Computed values

Within DFT (LDA), WSBr4 [P-1] (at 2 GPa) (remark: doubtful) is found to have a hole mass (harmonic mean over directions) of 1.347 m_e.
Within SCAN+rVV10, CSe2 [Pbcn] is found to have a hole mass (harmonic mean over directions) of 0.953 m_e.
C8H12P4 [P-1] was studied in HSE06+D3(BJ) (remark: doubtful), where its hole mass (harmonic mean over directions) equals 1.234 m_e.
In2O3 [Cmc21] was studied in DFT-HSE06 (remark: doubtful), where its hole mass (harmonic mean over directions) equals 2.657 m_e.
Within r²SCAN+D3(BJ), C4H7BrINS2 [Cc] (uniaxial strain ε = -3% along [100]) is found to have a hole mass (harmonic mean over directions) of 2.102 m_e.
AgInP2SeS5 [P1] was studied in DFT-r2SCAN, where its hole mass (harmonic mean over directions) equals 1.037 m_e.
Within rev-vdW-DF2, SeO3 [Cmcm] (pressure: 4 GPa) (remark: doubtful) is found to have a hole mass (harmonic mean over directions) of 2.095 m_e.
Within DFT-PBEsol, Sr2Zr3O8 [C2/m] (pressure: 8 GPa) is found to have a hole mass (harmonic mean over directions) of 1.969 m_e.